{"formula": "Pb₃La₅I", "sg": "P6₃/mcm, hexagonal", "xc": "DFT-PBE", "largest site-resolved magnetic moment [Bohr magnetons]": 0.28, "saturation magnetic polarisation Js [T]": 0.07, "absolute value of the spin polarization at EF [%]": 44, "E(lowest non-FM order) − E(FM) [meV per magnetic atom]": 9}
{"formula": "CrFe₂Cl₆", "sg": "Pnnm, orthorhombic", "xc": "r2SCAN+U", "crystallographic density Dx [g/cc]": 3.19, "decomposition energy (negative if stable) [meV atom⁻¹]": 34}
{"formula": "TlBAs2", "sg": "I-42d", "xc": "DFT-HSE06", "calculated bandgap energy [eV]": 0.62}
{"formula": "Li₃Na₃OS₂", "sg": "I4̄m2, tetragonal", "xc": "r2SCANh", "V/N [Å³/atom]": 16.2}
{"formula": "AlBe₂LiTe₄", "sg": "I4̄2m, tetragonal", "xc": "r2SCAN+rVV10", "heat of formation [eV per atom]": -0.60}
{"formula": "CuGe₂O₆H", "sg": "Pmn2₁, orthorhombic", "xc": "r2SCAN+rVV10", "calculated direct gap Eg^dir [eV]": 1.25}
{"formula": "AlLiSiI₈", "sg": "P2₁3, cubic", "xc": "DFT-r2SCAN", "V/N [Å³/atom]": 44.2}
{"formula": "Cr₂O₃F", "sg": "P1, triclinic", "xc": "r2SCAN+U", "largest site-resolved magnetic moment [Bohr magnetons]": 2.27, "saturation magnetic polarisation Js [T]": 0.98, "absolute value of the spin polarization at EF [%]": 100, "E(lowest non-FM order) − E(FM) [meV per magnetic atom]": 20}
{"formula": "RbLiBeF4", "sg": "Pna21", "xc": "PBE0", "calculated bandgap energy [eV]": 9.76}
{"formula": "Mn₂K₂S₃", "sg": "P2₁/m, monoclinic", "xc": "DFT-PBE", "crystallographic density Dx [g/cc]": 2.56, "decomposition energy (negative if stable) [meV atom⁻¹]": 6, "cohesive energy [eV per atom]": 3.65}
{"formula": "OsFeMn₄", "sg": "Cmmm, orthorhombic", "xc": "DFT-r2SCAN", "crystallographic density Dx [g/cc]": 9.65, "cohesive energy [eV per atom]": 4.29, "density of states at the Fermi level [per eV per atom]": 0.54}
{"formula": "alpha-FeO₂H", "case": "gap: HSE06, wavelength: 589, thickness: 500", "xc": "r2SCAN with independent particles and HSE06's gap, at long wavelengths", "static refractive index in the independent-particle approximation": 2.16, "Δn(ω→0) in the IPA": 0.026, "expt.": "refractive index = 2.393 (goethite, natural mineral), size of the birefringence = 0.15 (goethite, at 589 nm)"}
{"formula": "NaC₄PO₃", "sg": "Aem2, orthorhombic", "xc": "r2SCAN+rVV10", "crystallographic density Dx [g/cc]": 2.33, "decomposition energy (negative if stable) [meV atom⁻¹]": 133, "cohesive energy [eV per atom]": 6.12, "density of states at the Fermi level [per eV per atom]": 0.00}
{"formula": "ScMgTl", "sg": "P63/mmc", "case": "(10-12) surface", "xc": "DFT-r2SCAN", "surface energy [J/m^2]": 1.01}
{"formula": "scheelite-type CaSeO₄", "xc": "diffusion Monte Carlo on cohesion (with LDA's fixed nodes)", "DMC cohesive energy [eV per atom]": 4.42}
{"formula": "Ni₂BaF₆", "sg": "Pnma, orthorhombic", "xc": "r2SCAN+U fit to orders, Monte Carlo", "antiferromagnetic ordering temperature T_N by total-energy mapping [K]": 43}